Q: What does RPBE give for the (111) surface of Pd13Tl3 [Amm2] (remark: on the Pd7Tl side of (111), next to Pd)?
A: The RPBE energy barrier for dissociative chemisorption of H2O(g) is 1.02 eV, the RPBE transition-state energy for H2O dissociation is 1.02 eV and the RPBE dissociative adsorption energy of H2O (adjacent fragments) is 0.65 eV.

Q: What does RPBE give for the Mg4Ti3N6 (0001) surface [R-3m] (remark: on (0001), with the saddle 0.03 eV below the gas)?
A: The RPBE energy barrier for dissociative chemisorption of H2O(g) is 0.00 eV.

Q: What does RPBE give for the (110) surface of Mo3Ga2C [P4132] (remark: on (110), next to Mo)?
A: The RPBE energy barrier for dissociative chemisorption of H2O(g) is 0.19 eV, the ΔE‡(H2O* dissociation, RPBE) is 0.77 eV, the RPBE transition-state energy for H2O dissociation is 0.19 eV and the RPBE dissociative adsorption energy of H2O (adjacent fragments) is -1.10 eV.

Q: What does RPBE give for the Au9Ti24N16 (001) surface [Cm] (remark: on (001), next to Au)?
A: The RPBE energy barrier for dissociative chemisorption of H2O(g) is 1.83 eV and the RPBE transition-state energy for H2O dissociation is 1.83 eV.